Simulation summary

[PBEsol] BaCdAg2Zn (space group F222) (remark: doubtful: it relaxed to a cell whose proportions differ from the given one's by over 8%): second-order elastic constant C33 = 66.83 GPa, second-order elastic constant C44 = 16.89 GPa, Poisson's ratio ν_H in the Hill approximation = 0.401, longitudinal sound speed in the polycrystalline material = 2.993 km/s, speed of sound (shear waves, polycrystal) = 1.217 km/s, θ_D^el = 142.1 K